Simulation summary

With WC, we obtain for TaCrC2 (space group R-3m) a total magnetic moment per atom of 0.39 Bohr magnetons per atom.
Calculations on ordered Cd0.5Zn0.5S (space group P3m1) (under biaxial strain of +2% in the (0001) plane) with WC yield an energy difference ΔE with respect to the unstrained lattice of 5.634 meV per atom and a direction-averaged in-plane stress σip (positive for tension) of 2.161 GPa.